DFT results

crystal  case  method  remark  result
gas-phase reaction ZnCl(NCO) → ZnCl + NCO  -  r²SCAN-D4//PBE0-D3(BJ)  not checked against measurements  bond dissociation enthalpy at 298 K 403.6 kJ/mol
gas-phase reaction Ca(OEt)2 → Ca(OEt) + OEt  -  r²SCAN-D4//PBE0-D3(BJ)  not checked against measurements  bond dissociation enthalpy at 298 K 378.4 kJ/mol
gas-phase reaction TaCl4(NSi2H6) → TaCl4 + NSi2H6  NSi2H6: disilylamido  ωB97M-V//PBE0-D3(BJ)  not checked against measurements  bond dissociation enthalpy at 298 K 364.2 kJ/mol; Gibbs energy of reaction at 298 K and 1 bar 301 kJ/mol; Gibbs energy of reaction at 500 K and 1 bar 260 kJ/mol; Gibbs energy of reaction at 700 K and 1 bar 220 kJ/mol
gas-phase reaction SbMe2(NH2) → SbMe2 + NH2  -  PBE0-D3(BJ)  not checked against measurements  bond dissociation enthalpy at 298 K 267.6 kJ/mol; reaction entropy at 298 K and 1 bar 150 J/(mol K)
gas-phase reaction W(CO)3 → W(CO)2 + CO  -  r²SCAN-D4//PBE0-D3(BJ)  this method missed its lab check  bond dissociation enthalpy at 298 K 290.9 kJ/mol
the gas-phase reaction MnI(CO)5 → Mn(CO)5 + I  -  PBE0-D3(BJ)  -  bond dissociation enthalpy at 298 K 211.4 kJ/mol; reaction entropy at 298 K and 1 bar 142 J/(mol K)
gas-phase reaction ZrBr → Zr + Br  -  ωB97M(2)//PBE0-D3(BJ)  not checked against measurements; spin-orbit coupling is treated only roughly; a ground state's spin is unsure  bond dissociation enthalpy at 298 K 390.4 kJ/mol
gas-phase reaction Ir(MeCp)(C4H6) → Ir(MeCp) + butadiene  C4H6: butadiene  r²SCAN-D4//PBE0-D3(BJ)  not checked against measurements  bond dissociation enthalpy at 298 K 448.9 kJ/mol
gas-phase reaction NH2Br → NH2 + Br  -  ωB97M-V//PBE0-D3(BJ) in PySCF  not checked against measurements  bond dissociation enthalpy at 298 K 211.3 kJ/mol
the gas-phase reaction Mg(nPr)2 → Mg(nPr) + nPr  -  ωB97M(2)//PBE0-D3(BJ)  not checked against measurements  bond dissociation enthalpy at 298 K 239.9 kJ/mol
gas-phase reaction Ru(allyl)2 → Ru(allyl) + allyl  -  PBE0-D3(BJ)  not checked against measurements; a ground state's spin is unsure  bond dissociation enthalpy at 298 K 302.3 kJ/mol; reaction entropy at 298 K and 1 bar 194 J/(mol K)
gas-phase reaction Cr(CO)5(SMe2) → Cr(CO)5 + Me2S  -  PBE0-D3(BJ)  this method missed its lab check  bond dissociation enthalpy at 298 K 143.4 kJ/mol; reaction entropy at 298 K and 1 bar 169 J/(mol K)